{"formula": "B diffusion toward the bulk at the Si/Ti-terminated (131) face of TiSi2 in the C54 phase", "case": "cell axes ordered a < b < c, 1.4 B/nm², surface → subsurface (0–2.15 Å), most stable sites", "xc": "r2SCAN+rVV10 + harmonic transition-state theory on rescaled rev-vdW-DF2 geometries and vibrations", "remark": "not checked against measurements; a lower minimum on the outer side makes the barrier from there higher; the saddle leads to a state with a displaced host atom", "lg(k/s⁻¹) at 200 °C": 7.8, "lg(k/s⁻¹) at 300 °C": 8.7, "lg(k/s⁻¹) at 400 °C": 9.3}
{"formula": "H penetration into MnP-type RhSi through its Si-terminated (011) surface", "case": "axes b < a < c, the most weakly bound atom of an adsorbed layer of 10.1 H atoms/nm² (8 per cell), with the others left on the surface, from its most stable site up to 2.15 Å deep to that 2.15 to 4.3 Å deep, no tunneling", "xc": "rev-vdW-DF2 + harmonic transition-state theory", "remark": "not checked against measurements", "lg(k/s⁻¹) at 200 °C": 7.2, "lg(k/s⁻¹) at 300 °C": 8.3, "lg(k/s⁻¹) at 400 °C": 9.1}
{"formula": "amorphous InGaZnO4", "case": "reaction Zn-O + CH3OH → Zn-OCH3 + H-O of one molecule with one Zn-O bond, at one 1.99 Å bond picked as typical, with the attacked Zn bonded to 5 O, and the leaving O to 3 Zn and 1 Ga at angles of 101°, 105° and 132° to the bond", "xc": "transition-state theory on r2SCAN+rVV10", "remark": "not checked against measurements; a learned potential made the glass; other bonds change too; may be several orders of magnitude too high; the search is unsure in glasses with a metal; a higher saddle may lie on the way; no tunnelling or back reaction", "lg k at 25 °C (rate constant k in s⁻¹, reactant molecule already beside the bond)": 7.3, "log10 of the reaction rate per bond in s⁻¹ at 25 °C, in equilibrium with the gas at 1 bar": -60.2}
{"formula": "amorphous LaAlO3", "case": "reaction Al-O + CH3OH → Al-OCH3 + H-O of one molecule with one Al-O bond, at one 1.72 Å bond picked for a low transition state, with the attacked Al bonded to 4 O, and the leaving O to 1 Al and 2 La at angles of 103° and 143° to the bond", "xc": "transition-state theory on r2SCAN+rVV10", "remark": "not checked against measurements; a learned potential made the glass; other bonds change too; the search is unsure in glasses with a metal; includes the molecule's move from another atom, where it may react more easily; rough, as the saddle's unstable mode wasn't resolved; the attacked bond doesn't fully break; a higher saddle may lie on the way; no tunnelling or back reaction", "lg k at 400 °C (rate constant k in s⁻¹, reactant molecule already beside the bond)": 9.3, "lg k at 900 °C (rate constant k in s⁻¹, reactant molecule already beside the bond)": 11.0}
{"formula": "Nb2O5 in the amorphous state", "case": "reaction Nb-O + CH3OH → Nb-OCH3 + H-O of one molecule with one Nb-O bond, attack on Nb bonded to 7 O, cleaving one typical 2.05 Å bond to O that bridges 2 Nb at 110°", "xc": "transition-state theory on r2SCAN+rVV10", "remark": "not checked against measurements; a learned potential made the glass; other bonds change too; the search is unsure in glasses with a metal; includes the molecule's move from another atom, where it may react more easily; the attacked bond doesn't fully break; no tunnelling or back reaction", "lg k at 400 °C (rate constant k in s⁻¹, reactant molecule already beside the bond)": 2.9, "lg k at 900 °C (rate constant k in s⁻¹, reactant molecule already beside the bond)": 6.9}
{"formula": "outward migration of atomic nitrogen at the silicon-terminated (011) surface of IrSi", "case": "b shortest, c longest (b < a < c), N layer of 5.1 nm⁻², 4 per cell, least tightly bound atom from its most stable site at depth ≤ 2.15 Å to its most stable site on the surface, with the others still on the surface", "xc": "r2SCAN+rVV10 + harmonic transition-state theory on rescaled rev-vdW-DF2 geometries and vibrations", "remark": "not checked against measurements; the layer reconstructs the surface, and other reconstructions may be lower; a whole plane shifted sideways, so it may depend on the slab's size; metastable, as a structure with another adatom moved lies lower; the saddle leads to a state with another adatom moved", "lg(k/s⁻¹) at 200 °C": -3.2, "lg(k/s⁻¹) at 300 °C": -0.4, "lg(k/s⁻¹) at 400 °C": 1.6}
{"formula": "migration of atomic fluorine out toward the Al-terminated (001) face of θ-phase CuAl2", "case": "1.4 at./nm² of F, subsurface-to-surface migration between the most stable sites, starting depth up to 2.15 Å", "xc": "rev-vdW-DF2 + harmonic transition-state theory", "remark": "not checked against measurements", "lg(k/s⁻¹) at 200 °C": 5.2, "lg(k/s⁻¹) at 300 °C": 6.6, "lg(k/s⁻¹) at 400 °C": 7.6}
{"formula": "inward O transport at the ε-TaN(10-11) surface terminated by N", "case": "θ_O = 1.2 atoms/nm², lowest surface minimum → lowest subsurface minimum ≤ 2.15 Å deep", "xc": "rev-vdW-DF2 + harmonic transition-state theory", "remark": "not checked against measurements", "lg(k/s⁻¹) at 200 °C": -15.5, "lg(k/s⁻¹) at 300 °C": -10.6, "lg(k/s⁻¹) at 400 °C": -7.1}
{"formula": "inward hopping of H at the Mo (111) facet", "case": "without tunnelling corrections, from the most favourable surface site to the most favourable site in the first 2.15 Å below the surface, 1.9 H atoms/nm²", "xc": "BEEF-vdW + harmonic transition-state theory on rescaled rev-vdW-DF2 geometries and vibrations", "remark": "the same calculation in rev-vdW-DF2 missed its lab check; run without spin, though it may be magnetic", "lg(k/s⁻¹) at 200 °C": -3.9, "lg(k/s⁻¹) at 300 °C": -1.0, "lg(k/s⁻¹) at 400 °C": 1.1}
{"formula": "inward boron diffusion at ScSi(010) (Sc-terminated)", "case": "setting with b > a > c, 1.7 B per nm², inward path from the most stable surface site to the most stable site up to 2.15 Å deep", "xc": "r2SCAN+rVV10 + harmonic transition-state theory on rescaled rev-vdW-DF2 geometries and vibrations", "remark": "not checked against measurements", "lg(k/s⁻¹) at 200 °C": 5.2, "lg(k/s⁻¹) at 300 °C": 6.4, "lg(k/s⁻¹) at 400 °C": 7.3}
{"formula": "H penetration into NiSi(010) (Ni/Si termination)", "case": "axes b < a < c, the most weakly bound atom of an adsorbed layer of 10.4 H atoms/nm² (6 per cell), with the others left on the surface, from its most stable site on the surface to that up to 2.15 Å deep, no tunneling", "xc": "BEEF-vdW + harmonic transition-state theory on rescaled rev-vdW-DF2 geometries and vibrations", "remark": "not checked against measurements", "lg(k/s⁻¹) at 200 °C": 1.1, "lg(k/s⁻¹) at 300 °C": 3.1, "lg(k/s⁻¹) at 400 °C": 4.6}